Calculated properties

Formula, Symmetry, System, Method, Remark, Result
the aqueous cleavage of the Hf-N bond of Hf(OH)3-NH2 (a cluster model of the oxidised surface of a nitride of Hf) by acid hydrolysis with H3O⁺, -, "3 further explicit waters, etchant at 1 mol/L, hydrolysis", ωB97M-V/SMD//B3LYP-D4, this method missed its lab check; includes the metal's uptake of water; the metal may hold too few waters, electronic complexation energy (reactant complex minus separated reactants) -213.1 kJ mol⁻¹; ZPE-uncorrected electronic energy of the Hf–N scission saddle point relative to the separated-reactant limit -153.5 kJ mol⁻¹; ΔE_elec of the product complex vs. separated reactants -199.1 kJ mol⁻¹
amorphous In-Zn oxide (In:Zn = 5:1), -, "O atom (bonded to 1 In and 2 Zn; 2.65 Å from the defect) at interstitial H (charge -1; as a hydroxyl; nearest metals Zn at 2.4 Å, Zn at 2.5 Å, In at 2.7 Å, In at 2.7 Å and In at 3.5 Å)", LAK on r2SCAN geometries, "such values missed their lab check; a learned potential made the glass; it may ionize in a larger cell; metals trap two of the electrons, and in HSE06 such forms are almost never as stable as charge +1; includes a lasting rearrangement of the glass", ¹⁷O quadrupolar coupling constant C_Q 4.33 MHz
aqueous Si-O scission with the HF/H3O⁺ pair as the etchant (Si(OSiH3)3-OSiH3 cluster for SiO2), -, "3 further explicit waters, etchant at 1 mol/L, its parts already together, associative path", ωB97M-V/SMD//B3LYP-D4, this method missed its lab check, "electronic complexation energy (reactant complex minus separated reactants) -32.0 kJ mol⁻¹; electronic energy of the first saddle point (Si–F bond making with 2 H transfers) relative to the separated-reactant asymptote -7.6 kJ mol⁻¹; electronic energy of the first intermediate (adduct) relative to the separated reactants -25.6 kJ mol⁻¹; relative electronic energy of TS2 (H transfer, separated reactants as zero) -24.7 kJ mol⁻¹; electronic energy ΔE of intermediate 2 (adduct) referenced to the free reactants -29.4 kJ mol⁻¹; electronic energy of TS3 (Si-O bond cleavage) relative to the separated reactants -27.7 kJ mol⁻¹"
vitreous HfSiO4, -, "reaction Si-O + H2 → Si-H + H-O of one molecule with one Si-O bond, at one 1.59 Å bond picked for a low transition state, with the attacked Si bonded to 4 O, and the leaving O to 1 Si and 1 Hf at an angle of 103° to the bond", PBE0-D3(BJ) on r2SCAN+rVV10 geometries, a learned potential made the glass, "calculated band gap E_g at Γ of the pristine host (no molecule present) 6.71 eV; calculated Γ-point electronic gap of the cell in the initial state (molecule in place, not yet reacted) 6.71 eV"
clean monoclinic HfO2(-111) surface, -, "one impact of a neutral 35 eV Ar atom, incident along the normal, aimed at a point 0.1 Å from the highest atom, which is O, on a line that passes 0.10 Å from O at the top and 1.82 Å from Hf 0.9 Å below the top, slab at 0 K, depths below the host's highest atom, negative above it", r2SCAN molecular dynamics, "one trajectory, not a mean", increase in potential energy at t = 57.4 fs 13.75 eV; increase in potential energy at t = 98 fs 22.32 eV; increase in potential energy at t = 137.3 fs 19.10 eV; increase in potential energy at t = 171 fs 18.01 eV; increase in potential energy at t = 205.6 fs 15.90 eV; increase in potential energy at t = 247.2 fs 12.59 eV
rhombohedral (R3m) InGaZnO4 in which 4% of the Ga is replaced by Hf ([Hf] = 4.9×10²⁰ cm⁻³), -, "crystal with Ga and Zn in separate layers, periodic array of neutral dopants, at the undoped r2SCAN lattice, no spin-orbit coupling", r2SCAN meta-GGA, the same calculation in HSE06 missed its lab check, "conductivity effective mass along c (pristine host, rigid-band model, same electron density) 0.355 m₀; optical effective mass perpendicular to the c axis (undoped host, rigid bands, same electron concentration) 0.354 m₀"
a-Al2O3/a-SiO2 stack, -, Si atom (bonded to 4 O at 1.59 to 1.65 Å; 3.5 Å from the defect's centre; 2.2 Å into the amorphous SiO2 from the interface) at an O vacancy (charge 0; 1.2 Å into the amorphous Al2O3 from the interface) in a stack, r2SCAN ΔSCF on HSE06 geometries, atoms' shifts narrowly missed their lab check; one small model of the interface; the frozen core made Si's shifts 12% too large in test molecules, "Si 2p core-electron binding energy shift (ΔCEBE), zeroed at the interior average of the amorphous SiO2 film without the defect -0.55 eV"
reaction H2* → 2 H* on Al/Sc-terminated Al3Sc(111) precovered with 13.8 N per nm², -, 1.16 nm² cell, harmonic transition-state theory on rev-vdW-DF2, this method missed its lab check on clean surfaces' barriers; the surface itself rearranges; the layer rearranges into a lower form than its reference; counts from the reactant's rearranged layer; the layer is metastable, lg(k_fwd/s⁻¹) at 200 °C 3.1; lg(k_fwd/s⁻¹) at 300 °C 4.3; lg(k_fwd/s⁻¹) at 400 °C 5.1; log10 of the reverse reaction rate per site in s⁻¹ at unit coverages and 300 °C -6.0
Ge–Si bond oxidation by peracetic acid (PAA) in water for the Ge(OSiH3)(SiH3)2-SiH3 cluster model of SiGe beneath its native oxide, -, "3 further explicit waters, etchant at 1 mol/L, an alternative to the lowest path found, one-step oxidation", LC-ωPBE-D3(BJ)/SMD//B3LYP-D4, this method missed its lab check; ωB97M-V's barriers for Ge and SiGe are far above those from measured etch rates, maximum Gibbs energy rise from the reactants or any minimum to a later transition state at 25 °C 114.9 kJ mol⁻¹
gas-phase reaction SiH3N(C(CH3)(NCH3))(CH3) → HMe-amd + SiH2, -, "HMe-amd: N,N'-dimethylacetamidine", CCSD(T)//PBE0-D3(BJ), the same calculation in ωB97M-V missed its lab check on main-group barriers; the saddle lies below the separated products, ΔH‡_298 (single step) 146.8 kJ mol⁻¹
cubic Cu, Fm-3m, "step kink (step edge ∥ [011]) on the (100) surface, unreconstructed, from the vicinal (11 -2 1) surface with kinks 7.6 Å apart and terraces 9.3 Å wide, for the Cu atom with 6 neighbours within 3.03 Å", DFT (PBEsol), -, outward relaxation perpendicular to the vicinal surface relative to the bulk-terminated position -0.15 Å; average relative bond-length change Δd/d_bulk -2.8 %; centroid of the occupied d-projected DOS with respect to E_F -2.33 eV
atomic N adsorbed on Ru(0001) precovered with 9.8 NH per nm², -, 1.02 nm² cell, rev-vdW-DF2, -, closest N(ads)–Ru(surf) contact 1.96 Å
clean (110) surface of tungsten, -, "reaction Ru(dmbd)(CO)3 → C9H9O3Ru* + H* (by C-H scission; Ru(dmbd)(CO)3 = tricarbonyl(2,3-dimethylbutadiene)ruthenium), 1.13 nm² cell, gas at 10 Pa", transition-state theory on optB88-vdW//r2SCAN+rVV10, r2SCAN+rVV10 missed its lab check on sticking probabilities; with estimated vibrations, "k_B T² d ln k/dT for the reaction from the adsorbed state at 250 °C 0.90 eV; common logarithm of the forward reaction rate coefficient (per second, from the adsorbed state) at 250 °C 4.3; log10 of the reverse rate constant in s⁻¹ at 250 °C 3.5; decadic logarithm of the reaction probability per incident molecule at 250 °C 0.0"
gas-phase electron-impact dissociative ionization ZnO + e⁻ → O⁺ + Zn + 2e⁻, -, -, r2SCAN-D4//ωB97X-D3(BJ), not checked against measurements; the neutral has a lower form, thermodynamic threshold energy at 0 K 15.15 eV
gaseous AlCl2(NMe3), -, name: dichloro(trimethylamine)aluminium, binary-encounter-Bethe (BEB) theory on Hartree-Fock orbitals with an ωB97M-V threshold, not checked against measurements, electron-impact TICS at 50 eV 18.3 Å²; electron-impact TICS at 70 eV 19.2 Å²; electron-impact TICS at 100 eV 18.5 Å²; electron-impact TICS at 200 eV 14.4 Å²; electron-impact TICS at 500 eV 8.29 Å²; electron-impact TICS at 1000 eV 4.99 Å²
SrF2 (111) surface, -, "reaction Sr* + F* + Hacac(g) → Sr(acac)* + HF(g) at a top Sr atom (originally bonded to 7 F), 1.29 nm² cell", HSE06-D3(BJ)//r2SCAN+rVV10, not checked against measurements, ΔE of ligand uptake 0.33 eV
the reaction Cu(hfac)(vtms)(g) + 3/2 [AlCl3]2(g) + 7/2 H2(g) → CuAl2(s) + Al(hfac)Cl2(g) + vtms(g) + 7 HCl(g), -, "hfac: hexafluoroacetylacetonate, vtms: vinyltrimethylsilane, SiC5H12", ωB97M-V with measured sublimation enthalpies and rev-vdW-DF2's formation energy of the solid, this method missed its lab check, reaction enthalpy at 298 K 6.73 eV
gas-phase dissociative ionization e⁻ + Rh(acac)(cod) → Rh(acac)⁺ + cod + 2 e⁻, -, "acac: acetylacetonato, cod: 1,5-cyclooctadiene", ωB97M-V//ωB97X-D3(BJ), not checked against measurements, thermodynamic threshold energy at 0 K 10.56 eV
hydrolytic cleavage of the silicon–nitrogen bond of the SiCN model compound Si(CH3)(NH2)2-NHSiH3 facilitated by aqueous H3PO4, -, "3 further explicit waters, etchant at 1 mol/L, an alternative to the lowest path found, associative path", ωB97M-V/SMD//B3LYP-D4, this method missed its lab check; ωB97M-V's Si-N barriers are far below those from measured etch rates, maximum Gibbs energy rise from the reactants or any minimum to a later transition state at 25 °C 44.9 kJ mol⁻¹
"orthorhombic (oIII, Pca2_1) HfO2 with 3.12% of its oxygen sites left vacant without charge compensation", -, "stress-free, Hf32O62 cell, uniform polarization reversal with oxygen crossing the cation planes, through Pbcm", r2SCAN meta-GGA, the same calculation in r2SCAN+rVV10 missed its lab check; real films switch at far lower fields, "intrinsic coercive field from the maximum slope of the switching path, forward 17.2 MV/cm; intrinsic coercive field for backward switching, from the steepest slope of the energy path 17.2 MV/cm"
a regular Si-Si bond with added S near the interface of SiO2 on Si(001) (model 2), -, 1.9 Å into the Si from interface 1, HSE06 hybrid DFT, one site in one model; one charge is only metastable; the passivant doesn't stay bonded at the defect; the defect moves or rebonds away from this site; this method missed its lab check, "ε(+2/0) − E_VBM, Si -0.36 eV; ε(+1/0) − E_VBM, Si -0.62 eV"
alpha-quartz SiO2(0001) bearing 9.7 geminal silanol groups per square nanometer, -, "C atom (bonded to 3 H and C; one of 3 alike) of intact adsorbed AlEt3, coverage 0.70 per nm²", HSE06 ΔSCF on r2SCAN+rVV10 geometries, not checked against measurements, C 1s BE shift from gas-phase Et3Al (reference atom: C bonded to 3 H and C) -0.88 eV
"Si-Ce co-doped m-ZrO2 (P21/c), 6.25 cat% Si and 6.25 cat% Ce", -, "stress-free, one quasi-random Zr28Si2Ce2O64 cell", HSE06 hybrid DFT, not checked against measurements; the monoclinic phase is strongly distorted, shortest pseudocubic lattice parameter 5.154 Å; intermediate axis length of the pseudocubic unit cell 5.156 Å; length of the longest pseudocubic cell edge 5.390 Å
zinc-blende AlP, F-43m, "tantalum replacing aluminum (Ta_{Al}), neutral, 2 unpaired electrons", r2SCAN + T-matrix and Boltzmann transport, this method missed its lab check; leaves out scattering by the defect's spin or reorientation, number density of defects degrading the 300 K lattice thermal conductivity by 10% 1.5e+18 cm⁻³; number density of defects degrading the 300 K lattice thermal conductivity by 50% 4.6e+19 cm⁻³